First-principles data

KLaZn4P4 (No. 164), temperature: 300; Boltzmann equation in PET-MAD, on a structure that the potential relaxed and DFT didn't; ratio of coherences' conductivity κC to total lattice thermal conductivity at 300 K (Boltzmann equation, machine-learned force field): 3 %; four-phonon scattering fraction for heat-carrying phonons at 300 K (BTE, MLIP): 16 %; κ-weighted median phonon MFP (MLIP, BTE, 300 K): 20.0 nm